Hf$_{3}$ZrC$_{2}$S$_{2}$ [No. 164] / r²SCAN-L (remark: doubtful: it includes the strain energy of another functional's geometry) / total-energy difference E − E(ordered P3m1) -0.024 meV atom⁻¹
TiAlN$_{2}$ [No. 51] / hybrid DFT (HSE06) (remark: doubtful: it includes the strain energy of another functional's geometry) / total-energy difference E − E(ordered P3m1) -47.20 meV atom⁻¹
ZrTiVN3 [P-3m1], P-3m1 order with 0% unlike pairs / rSCAN (remark: doubtful: it includes the strain energy of another functional's geometry) / total-energy difference E − E(ordered P3m1) 7.450 meV atom⁻¹
WSSe [No. 187], P-6m2-type order, 0% pairs of dissimilar atoms / rVV10 (remark: doubtful: it includes the strain energy of another functional's geometry) / total-energy difference E − E(ordered P3m1) 2.219 meV atom⁻¹
HfNbMo$_{2}$N$_{4}$ [No. 164], P-3m1-type order, 0% pairs of dissimilar atoms / PET-OMat-S (machine-learned potential) / total-energy difference E − E(ordered P3m1) 4.818 meV atom⁻¹
HfZr$_{3}$Pb$_{2}$As$_{2}$ [No. 187] / DFT (LDA) (remark: doubtful: it includes the strain energy of another functional's geometry) / total-energy difference E − E(ordered P3m1) -0.007 meV atom⁻¹
Hf$_{3}$TaAl$_{2}$C$_{2}$ [No. 164], P-3m1-type order, 17% pairs of dissimilar atoms / LAK (remark: doubtful: it includes the strain energy of another functional's geometry) / total-energy difference E − E(ordered P3m1) 0.151 meV atom⁻¹
trigonal IrCoCu2Al6 [P-3m1], P-3m1 order with 33% unlike pairs / hybrid DFT (HSE06) (remark: doubtful: it includes the strain energy of another functional's geometry) / total-energy difference E − E(ordered P3m1) 0.442 meV atom⁻¹
Zr3NbAl2C2 [P-3m1], P-3m1 order with 0% unlike pairs / TPSS (remark: doubtful: it includes the strain energy of another functional's geometry) / total-energy difference E − E(ordered P3m1) 9.214 meV atom⁻¹
Ta$_{3}$MoN$_{2}$ [No. 164], P-3m1-type order, 25% pairs of dissimilar atoms / revTPSS (remark: doubtful: it includes the strain energy of another functional's geometry) / total-energy difference E − E(ordered P3m1) 0.553 meV atom⁻¹
Ga2SbAs [Cm], Cm order with 54% unlike pairs / DFT (r2SCAN) / total-energy difference E − E(ordered P3m1) -6.026 meV atom⁻¹
Zr$_{3}$TiSb$_{4}$ [No. 164] / DFT (LDA) (remark: doubtful: it includes the strain energy of another functional's geometry) / total-energy difference E − E(ordered P3m1) 2.803 meV atom⁻¹